compound, space group, case, theory, remark, result
Al adatom on Al-terminated L12 Al3Sc(110), -, "unreconstructed surface, lowest-energy termination", r²SCAN, not checked against measurements, ν0 across [001] from the Vineyard formula 19 THz; imaginary frequency of the transition state across [001] (absolute value) 1.8 THz
"W (110), bare", -, "reaction [C2H3O2]* + HfCp2Cl2 → Cl* + [C2H3O2]Hf(C5H5)2Cl* (HfCp2Cl2 = dichlorobis(cyclopentadienyl)hafnium) at a full inhibitor layer of acetic acid (bound by AcOH → C2H3O2* + ½ H2; 7.4 per nm²), less one molecule per cell,, supercell area of 1.48 nm²", r2SCAN+rVV10, "not checked against measurements; a structure isn't fully relaxed; from a constrained structure, not a true saddle; the true top may be higher", apparent activation energy relative to the separated reactants 1.71 eV; activation energy Ea referenced to the adsorbed state 2.15 eV
amorphous SiO2 with 4.1 OH per 100 Å² of surface, -, "reaction O-H* + Ru(tmm)(CO)3 → O-Ru(CO)3(tmm·H)* (Ru(tmm)(CO)3 = tricarbonyl(trimethylenemethane)ruthenium) at a full inhibitor layer of (3-aminopropyl)triethoxysilane (bound by APTES + H* → SiC7H18NO2* + C2H6O; 1.4 per nm²), less one molecule per cell,, A = 1.45 nm², P = 10 Pa", transition-state theory on ωB97M-V//r2SCAN+rVV10, "not checked against measurements; from a constrained structure, not a true saddle; one patch of a glass that a learned potential made; the slab has a lower form; with estimated vibrations", "Arrhenius Ea of the reaction from the adsorbed state at 250 °C 1.46 eV; log10[k(250 °C)/s⁻¹] for the adsorbed precursor state reacting -2.2; log10(k_−1/s⁻¹) for the reverse step at 250 °C -2.9; log10 of the site-normalized forward reaction rate in s⁻¹ at 250 °C, treating the reaction as irreversible -8.9"
adsorbed MoOBr3 on Mo(110), -, -, rev-vdW-DF2, this method missed its lab check, "adsorption energy, with more negative values meaning stronger binding -5.92 eV; ΔE_form (ref. Mo(s), HBr(g), H2O(g), H2(g)) -6.61 eV"
Al(Me-amd)(CH3)2* dissociation into Al(Me-amd)(CH3)* and CH3* on Al/Ni-terminated NiAl(110), -, "Me-amd: N,N'-dimethylacetamidinate", RPBE//rev-vdW-DF2, "the reactant is unbound in this method, so this means little", "forward barrier Ea,fwd, referenced to the adsorbed reactant 0.20 eV"
Cl at the Σ13 symmetric tilt grain boundary of fcc Cu with boundary plane (320) and tilt axis [001], -, solute coverage of one atom per 0.69 nm², GGA-PBEsol, only its sign in r2SCAN was checked against measurements, "Rice-Wang ΔW_sep per solute, most favorable free-surface site on either side of the fracture (< 0 embrittling) -3.03 eV"
Ru (elemental ruthenium), P63/mmc, "one carbon atom captured by a single vacancy, nearest neighbors of C: 5 Ru", r²SCAN, -, partial charge on carbon from Bader analysis -0.71 e; QTAIM atomic basin volume of C 8.7 Å3
"Zn-site-doped ZnO (P63mc, [Si]/([Si]+[Zn]) = 2.78%, N_Si = 1.2×10²¹ cm⁻³)", -, "neutral dopants arranged periodically, fixed undoped r2SCAN cell, without spin-orbit interaction", HSE06 on r2SCAN geometries, not checked against measurements, number of conduction electrons per impurity atom 2; calculated intrinsic band gap of the host material 2.514 eV
gaseous SCl3, -, name: sulfur trichloride, ωB97M-V//ωB97X-D3(BJ), -, cation relaxation energy (E_relaxed − E_neutral geometry) -1.64 eV; anion energy change on optimisation from the neutral molecule's geometry -1.12 eV
gas-phase reaction Zr(NMe2)3(O2CH) → ZrH(NMe2)3 + CO2, -, -, CCSD(T)//PBE0-D3(BJ), not checked against measurements; the saddle lies below the separated products, one-step enthalpic barrier at 298 K 185.2 kJ/mol
gaseous NiOCl, -, name: chlorooxonickel, ωB97M-V//ωB97X-D3(BJ), not checked against measurements; spin-contaminated, IE_v 11.25 eV
AlOs, Pm-3m, "Cl at a vacancy trap on the Os sublattice, 8 Al and 5 Os around the chlorine atom", r²SCAN, -, nearest Cl–Al separation 2.57 Å; nearest Cl–Os separation 2.58 Å; Cl–vacancy distance (vacancy on the nearest ideal Os site) 0.42 Å
gaseous SnCl, -, name: tin monochloride, PBE0-D3(BJ)//ωB97X-D3(BJ), not checked against measurements, IE_v 7.26 eV; first adiabatic ionization energy 7.19 eV; EA (vertical) 1.25 eV; adiabatic electron affinity Eea 1.38 eV; VDE of the anion 1.47 eV
perovskite polymorph of CdTiO3, -, "stress-free, space group Pna21, pseudocubic axes a ≤ b ≤ c", DFT-LDA, "the same calculation in r2SCAN+rVV10 missed its lab check; the cell is polar, so this may be a frozen ferroelectric's response", soft-mode frequency along the a axis 78 cm⁻¹; soft-mode frequency (E ∥ b) 78 cm⁻¹; soft-mode frequency along the c axis 92 cm⁻¹; ratio of the soft-mode dielectric strength to the ionic permittivity along a 0.27; soft-mode fraction of the ionic dielectric constant along b 0.27; relative contribution of the soft mode to the lattice dielectric constant along c 0.41
Si (elemental silicon), Fd-3m, "interstitial lanthanum atom at the Frank partial dislocation bounding an extrinsic stacking fault, Burgers vector 1/3⟨111⟩, line along ⟨110⟩, fault plane (111), core structure: 5/7 ring, with every atom fourfold, one defect per 15.4 Å of line", HSE06 on r2SCAN geometries, the same calculation in r2SCAN missed its lab check, "defect–dislocation binding energy for q = +1, positive for attraction 3.64 eV; defect–dislocation binding energy for q = 0, positive for attraction 3.59 eV"
decomposition of adsorbed Ti(NH2)F4 to adsorbed TiF4 and adsorbed NH2 on N/Ti-terminated TiN(100), -, -, RPBE//rev-vdW-DF2, this method puts whole depositions too far uphill, reaction energy at infinite separation of the adsorbed species 0.49 eV
Ti on Hf's site in a stack of amorphous HfO2 and amorphous SiO2 between TiN(001) electrodes with 1.7 more O per nm², -, "interface 1 (with the amorphous HfO2), 2.1 Å from the electrode's outermost plane, site with 1 N + 6 O neighbours, 8.6×10¹³ per cm²", LAK, one site in one model; includes a wider rearrangement of the stack; only its sign was checked against measurements, "ΔΦB,n (> 0 when the effective work function increases) -0.02 eV"
amorphous In-Ga-Zn oxide (In:Ga:Zn = 3:1:1), -, "In atom (bonded to 5 O and 1 H; to 6 O without the defect; 1.85 Å from the defect) at an O vacancy holding one H (charge -1; as H on metal; the missing O was bonded to 2 In and 2 Zn; nearest metals Ga at 1.6 Å, In at 1.6 Å, Zn at 2.1 Å, Ga at 3.2 Å and Zn at 3.4 Å)", HSE06 on r2SCAN geometries, "such values missed their lab check, which had only other elements; a learned potential made the glass; it may ionize in a larger cell; metals trap two of the electrons, and in HSE06 such forms are almost never as stable as charge +1", C_Q(¹¹⁵In) -142 MHz
the aqueous cleavage of the Si-N bond of Si(NHSiH3)(NH2)2-NH2 (a cluster model of silicon nitride) by HF2⁻, -, "3 further explicit waters, etchant at 1 mol/L, associative path", r2SCAN-D4/SMD//B3LYP-D4, this method missed its lab check; the change with temperature is unreliable; ωB97M-V's Si-N barriers are far below those from measured etch rates, decadic logarithm of the Eyring–Polanyi rate per bond in s⁻¹ at 80 °C with etchant at 1 mol dm⁻³ 8.0
restructured clean β-Ga2O3(010) after a surface uptake of 7.3 HF nm⁻², -, cell area 1.37 nm², RPBE//r2SCAN+rVV10, "a rebuilt layer, which a real surface needn't reach", "modification-induced vacuum level shift, measured against the potential deep inside the slab 0.21 eV"
GaAs (gallium monoarsenide), P63mc, "(10-10) IDB*, repeat distance 31 Å", r²SCAN, not checked against measurements; a shift away from the gap comes only from the repetition, calculated bandgap narrowing -0.035 eV; valence band maximum relative to that of the perfect crystal -0.011 eV; conduction band minimum relative to that of the pristine bulk 0.024 eV
the aqueous equilibrium [Ge(H2O)4]²⁺ + Cl⁻ ⇌ [GeCl(H2O)2]⁺ + 2 H2O, -, -, ωB97M-V/SMD//B3LYP-D4 with no outer waters, this method missed its lab check; the method's mean absolute error on like measurements is 8.1 log units, log stability constant (log₁₀ K) at 25 °C 14.5; standard Gibbs free energy change for the reaction at 25 °C -83.0 kJ/mol
bare RuAl(110), -, "Ga atom (in CH3Ga; bonded to C, and to 2 Ru of the surface) of reacted GaMe3 (split into CH3Ga (on Ru), CH3 (on Ru) and CH3 (on Al and Ru)), coverage 1.00 per nm²", r2SCAN+rVV10, other products may be lower, Ga-C bond distance 1.95 Å; d_min(Ga_ads–Ru_surf) 2.42 Å; longest Ga–Ru(surf) bond length 2.47 Å; height above the topmost non-hydrogen atom of the adsorbate-free surface 2.0 Å
InGaZnO4 in the amorphous state, -, "In atom (neighbours O at 2.08, 2.10, 2.13, 2.15 and 2.16 Å; nearest metal Zn at 2.94 Å; 4.05 Å from the defect) at interstitial H (charge 0; as H on metal; nearest metals Zn at 1.6 Å, In at 2.0 Å, Zn at 2.5 Å, Zn at 2.7 Å and Ga at 3.0 Å)", r²SCAN, a learned potential made the glass; the structure isn't a minimum in HSE06; this method's Ga and In couplings were 30 to 70% too small in two measured radicals; the isotropic part lacks core polarization; this form is never the stable one in HSE06, isotropic hyperfine parameter a for In-115 -38.0 MHz; ¹¹⁵In hyperfine coupling tensor principal component (smallest in magnitude) -36.4 MHz; second-strongest principal hyperfine coupling to the indium-115 nucleus -38.2 MHz; largest-magnitude principal value of the ¹¹⁵In hyperfine tensor -39.2 MHz
"OH-covered monoclinic HfO2(-111) (2.3 terminal OH nm⁻², 2.3 bridging OH nm⁻²)", -, "band of the Hf-Cl stretch of Cl bonded to Hf (mixed with the skeletal bend at Hf bonded to seven O; 2 modes per cell) at the reacting site after the step O-HfCl3* + H2O → O-HfCl2(OH)* + HCl (earlier: HfCl4 binds at O-H and loses Cl as HCl), simulation cell of 1.3 nm²", GGA-PBEsol, "not checked against measurements; the product may have lower forms; less sure, as it couples to atoms that were held; rough, from few k-points", IR intensity per cell summed over both in-plane directions 29 km/mol
an isolated pair of neutral Al and Cd atoms, -, "lowest electronic state found, head-on collision, by centre-of-mass energy", scalar-relativistic PBE0, not checked against measurements, classical turning point at 1000 eV 0.528 Å; classical turning point at 3000 eV 0.3573 Å
Lu3Ru, Pnma, "geometry optimized at the r²SCAN level, axis convention c < a < b", HSE06 + Boltzmann transport with a constant mean free path, the same calculation in r2SCAN missed its lab check, apparent carrier density 1/(e·abs(⟨RH⟩)) at 295 K 0.588 ×10²² cm⁻³; ratio of Hall mobility to mean free path (in nm) at 295 K 2.64 cm²/Vs
"silicon oxycarbide (amorphous, 9 at% C, 0 at% H, model formula Si42C10O64)", -, "one NH3 molecule, energetically preferred site in one glass model, centered 2.31 Å from the nearest atom of the unperturbed network, closest approach N–Si at 2.00 Å, guest at rest", r2SCAN+rVV10, "the glass is a bond-switching model; for the intact gas, which may also react with the glass", harmonic vibrational frequency of the guest's 7th highest mode with the glass atoms frozen 840 cm⁻¹; harmonic vibrational frequency of the guest's 8th highest mode with the glass atoms frozen 760 cm⁻¹; harmonic vibrational frequency of the guest's 9th highest mode with the glass atoms frozen 400 cm⁻¹; harmonic vibrational frequency of the guest's 10th highest mode with the glass atoms frozen 330 cm⁻¹; harmonic vibrational frequency of the guest's 11th highest mode with the glass atoms frozen 200 cm⁻¹; harmonic vibrational frequency of the guest's 12th highest mode with the glass atoms frozen 140 cm⁻¹
Ca2CdPd2, Immm, "crystal structure from r²SCAN, cell edges a, b, c in order of increasing length", r²SCAN, -, average Fermi velocity 7.76 ×10⁵ m/s
amorphous indium-gallium oxide (3:1 In:Ga), -, "O atom (bonded to 3 In and 1 Ga; 2.84 Å from the defect) at an O vacancy (charge 0; the missing O was bonded to 1 In and 2 Ga; nearest metals Ga at 1.6 Å, Ga at 1.9 Å, In at 2.0 Å, Ga at 3.2 Å and In at 3.2 Å)", r²SCAN, such values missed their lab check; a learned potential made the glass, C_Q(¹⁷O) -2.12 MHz; asymmetry parameter of the nuclear quadrupole interaction 0.35
a-InGaZnO (In:Ga:Zn = 5:1:3), -, "O atom (neighbours In at 2.08 Å (which has 5 O), In at 2.16 Å (6 O), In at 2.19 Å (5 O), In at 2.33 Å (6 O); 2.54 Å from the defect) at an O vacancy (charge 0; the missing O was bonded to 3 In and 1 Zn; nearest metals Zn at 1.6 Å, In at 2.0 Å, In at 2.2 Å, In at 2.4 Å and In at 3.6 Å), broadening width 1 eV, energies corrected to reproduce the experimental peak in ZnO", LAK with a full core hole on r2SCAN geometries, not checked against measurements; a learned potential made the glass; it may ionize in a larger cell, "O K-edge XANES peak height (absolute cross section, peak 1 of 3) 0.88 Mb; O K-edge XANES peak height (absolute cross section, 2nd of 3 peaks) 0.68 Mb; oxygen K-edge X-ray absorption cross section at peak 3 of 3 0.59 Mb"
Br⁻ + SnFBr⁺ ion-pair channel of gas-phase SnFBr2 under electron impact, -, -, PBE0-D3(BJ)//ωB97X-D3(BJ), not checked against measurements, thermochemical onset at 0 K 8.14 eV